Simulation summary

Fe12Pt2SiGe [I4/mmm] / DFT-PBE / ΔE_f: -0.1 eV per atom
ZrSiO4 [Pmc21] / MS2 (remark: doubtful: it includes the strain energy of another functional's geometry) / ΔE_f: -3.1 eV per atom [observed: ZrSiO4 (zircon, I41/amd): formation enthalpy = -2033.4 kJ/mol]
ZrWC [P3m1] / PET-MAD-S 1.6 (machine-learned potential) / ΔE_f: -0.4 eV per atom
In4Sb2AsP [P-42m] / DFT-PBE / ΔE_f: -0.1 eV per atom
α-cristobalite SiO2 / PW91 (remark: doubtful: it includes the strain energy of another functional's geometry) / ΔE_f: -2.9 eV per atom [observed: formation enthalpy = -907.6 kJ/mol (α-cristobalite, 298.15 K)]
Sn3Si3Ge2 [P1] / DFT (LDA) (remark: doubtful: it includes the strain energy of another functional's geometry) / ΔE_f: 0.2 eV per atom
Al4P3N, two-dimensional crystal / DFT-PBEsol / ΔE_f: -0.1 eV per atom
LaAlRu [Imma] / PET-OMat-S (machine-learned potential) / ΔE_f: -0.4 eV per atom
Hg4SnGeSe8 [C2] / PET-OMAD-S (machine-learned potential) / ΔE_f: -0.2 eV per atom
Ga6P2As3Sb [Cm] / SCAN (remark: doubtful: it includes the strain energy of another functional's geometry) / ΔE_f: -0.3 eV per atom
TaNb2N3 [R32] / rev-vdW-DF2 (remark: doubtful: it includes the strain energy of another functional's geometry) / ΔE_f: -1.4 eV per atom
VPd3Ni2Si2Ge [Pm] / DFT-PBEsol / ΔE_f: -0.5 eV per atom
Th2SiGeO8 [I-4m2] / DFT (LDA) (remark: doubtful: it includes the strain energy of another functional's geometry) / ΔE_f: -3.4 eV per atom
Hf3CN2 [Immm] / AM05 (remark: doubtful: it includes the strain energy of another functional's geometry) / ΔE_f: -1.6 eV per atom
AlGaO3 [R3c] / DFT (LDA) / ΔE_f: -2.8 eV per atom
Hf5ZrN6 [P-6m2] / DFT (r2SCAN) / ΔE_f: -2.0 eV per atom
Na2Be2O3 [P21/c] / DFT (r2SCAN) / ΔE_f: -2.3 eV per atom
CsCl-type BeNi / DFT-PBEsol / ΔE_f: -0.5 eV per atom
TiSiGe [F222] / MACE-MPA-0 (machine-learned potential) / ΔE_f: -0.5 eV per atom
Ru2Pt [Immm] / DFT (r2SCAN) / ΔE_f: 0.0 eV per atom
In2NP [P3m1] / DFT (r2SCAN) / ΔE_f: 0.0 eV per atom
AuCuSn2 [P3m1] / MS2 (remark: doubtful: it includes the strain energy of another functional's geometry) / ΔE_f: -0.2 eV per atom
hexagonal CsMgCl3 [P63/mmc] / DFT (LDA) (remark: doubtful: it includes the strain energy of another functional's geometry) / ΔE_f: -2.1 eV per atom
Pb4TeSe3 [Pm-3m] / DFT-PBEsol / ΔE_f: -0.5 eV per atom